A sheet of InBiPBr (under an in-plane biaxial strain of +2%) was studied in LDA, where its frequency of the lowest Γ-point optical mode (negative values denote imaginary frequencies) equals 61.29 cm^-1.
Within PET-OMat-S+D3(BJ) (machine-learned potential), TaNbP2 in Imm2 (+2% biaxial strain parallel to (100)) is found to have a frequency of the lowest Γ-point optical mode (negative values denote imaginary frequencies) of 159.3 cm^-1.
InAlPSb in P3m1 was studied in PET-OMat-S (machine-learned potential), where its frequency of the lowest Γ-point optical mode (negative values denote imaginary frequencies) equals 47.91 cm^-1.
Within SevenNet-l3i5 (machine-learned potential), PtPbSi in F-43m is found to have a frequency of the lowest Γ-point optical mode (negative values denote imaginary frequencies) of 31.93 cm^-1.
Within WC, Rb2CaH4 in I4/mmm (-1% biaxial strain in the (110) plane) is found to have a frequency of the lowest Γ-point optical mode (negative values denote imaginary frequencies) of 59.12 cm^-1.
Within GGA-PBEsol, SrAgNiAs2 in I-4m2 (+1% biaxial strain in the (001) plane) is found to have a frequency of the lowest Γ-point optical mode (negative values denote imaginary frequencies) of 25.72 cm^-1.
Within LDA, zinc silicon nitride in P3m1 (+1.2% biaxial strain parallel to (0001)) is found to have a frequency of the lowest Γ-point optical mode (negative values denote imaginary frequencies) of 164.5 cm^-1.
LiMg2Pt in Fm-3m (+0.5% biaxial strain parallel to (001)) was studied in PET-OMAD-S (machine-learned potential), where its frequency of the lowest Γ-point optical mode (negative values denote imaginary frequencies) equals 155.9 cm^-1.
Within Stillinger-Weber (force field), Zn5HgS6 in P3m1 is found to have a frequency of the lowest Γ-point optical mode (negative values denote imaginary frequencies) of 32.57 cm^-1.
Within MACE-MPA-0 (machine-learned potential), rutile SnO2 in P42/mnm is found to have a frequency of the lowest Γ-point optical mode (negative values denote imaginary frequencies) of 112.5 cm^-1.
Within PET-OMAD-S (machine-learned potential), SiGe in P3m1 (+1.5% biaxial strain in the (0001) plane) is found to have a frequency of the lowest Γ-point optical mode (negative values denote imaginary frequencies) of 69.88 cm^-1.
Bi2RuFeO6 in R3 was studied in MACE-MPA-0 (machine-learned potential), where its frequency of the lowest Γ-point optical mode (negative values denote imaginary frequencies) equals 75.30 cm^-1.
NbW3 in Pm-3m was studied in GGA-PBEsol, where its frequency of the lowest Γ-point optical mode (negative values denote imaginary frequencies) equals 102.7 cm^-1.
HfTiMo2Si4 in Pm was studied in PET-OMat-S (machine-learned potential), where its frequency of the lowest Γ-point optical mode (negative values denote imaginary frequencies) equals 127.9 cm^-1.
Within rSCAN, 3C-SiC in F-43m (+2.4% uniaxial strain along [001]) is found to have a frequency of the lowest Γ-point optical mode (negative values denote imaginary frequencies) of 786.6 cm^-1.
WMoSe4 in P-6m2 was studied in r2SCAN+rVV10, where its frequency of the lowest Γ-point optical mode (negative values denote imaginary frequencies) equals 23.33 cm^-1.
Experimentally, unstrained TiO2 (rutile, P42/mnm) has an electronic permittivity of 7.3 (square of refractive index) and a refractive index of 2.72. rutile titanium(IV) oxide in P4_2/mnm (under uniaxial strain of -2.4% in the [001] direction) was studied in GGA-PBE, where its frequency of the lowest Γ-point optical mode (negative values denote imaginary frequencies) equals 50.09 cm^-1, its relative permittivity ε_r (electronic contribution, averaged over directions) equals 7.754 and its long-wavelength index of refraction (isotropic average) equals 2.785.
tungstia in Pm-3m (+2.4% biaxial strain parallel to (001)) was studied in GGA-PBEsol, where its frequency of the lowest Γ-point optical mode (negative values denote imaginary frequencies) equals -366.9 cm^-1.
LaSc2S4Br in P4/mmm was studied in MACE-MPA-0 (machine-learned potential), where its frequency of the lowest Γ-point optical mode (negative values denote imaginary frequencies) equals 10.83 cm^-1.
Within PET-OMAD-S+D3(BJ) (machine-learned potential), Si5C4Ge in I-4 (-1% biaxial strain parallel to (001)) is found to have a frequency of the lowest Γ-point optical mode (negative values denote imaginary frequencies) of 230.2 cm^-1.
Within GGA-PBEsol, antifluorite Mg2Sn in Fm-3m (at 2 GPa) is found to have a frequency of the lowest Γ-point optical mode (negative values denote imaginary frequencies) of 208.0 cm^-1.
A sheet of InSbSeTe2 (under an in-plane biaxial strain of +6%) was studied in revPBE, where its frequency of the lowest Γ-point optical mode (negative values denote imaginary frequencies) equals -40.86 cm^-1.
MnFeC2O6 in R-3 was studied in MACE-MPA-0 (machine-learned potential), where its frequency of the lowest Γ-point optical mode (negative values denote imaginary frequencies) equals 136.1 cm^-1.
Pb3Sc2O5F2 in I4/mmm was studied in SevenNet-l3i5 (machine-learned potential), where its frequency of the lowest Γ-point optical mode (negative values denote imaginary frequencies) equals -96.48 cm^-1.
Within GGA-PBEsol, K2TaNbO6 in Pm (-1.5% biaxial strain parallel to (001)) is found to have a frequency of the lowest Γ-point optical mode (negative values denote imaginary frequencies) of 78.94 cm^-1.
CdZnTe2 in P3m1 (under uniaxial strain of -2% in the [11-20] direction) was studied in GGA-PBE, where its frequency of the lowest Γ-point optical mode (negative values denote imaginary frequencies) equals 30.57 cm^-1.
Li2TaNbO6 in R-3 was studied in GGA-PBE, where its frequency of the lowest Γ-point optical mode (negative values denote imaginary frequencies) equals -113.7 cm^-1.
Within r²SCAN, L12 ScIr3 is found to have a frequency of the lowest Γ-point optical mode (negative values denote imaginary frequencies) of 122.4 cm^-1.
Experimentally, unstrained SnO (P4/nmm) has a refractive index of 2.78 (at 589 nm). tin(II) oxide in Pmn2_1 (+0.5% biaxial strain parallel to (010)) was studied in PBE+D3(BJ), where its frequency of the lowest Γ-point optical mode (negative values denote imaginary frequencies) equals 95.42 cm^-1, its relative permittivity ε_r (electronic contribution, averaged over directions) equals 7.394 and its long-wavelength index of refraction (isotropic average) equals 2.719.
Within SevenNet-l3i5 (machine-learned potential), cadmium metastannate in C2/m is found to have a frequency of the lowest Γ-point optical mode (negative values denote imaginary frequencies) of 64.59 cm^-1.
Within PET-MAD-S 1.6+D3(BJ) (machine-learned potential), KGaSTe in R3m is found to have a frequency of the lowest Γ-point optical mode (negative values denote imaginary frequencies) of 71.34 cm^-1.
Within PET-MAD-S 1.6 (machine-learned potential), InBAsSb in P3m1 is found to have a frequency of the lowest Γ-point optical mode (negative values denote imaginary frequencies) of 59.01 cm^-1.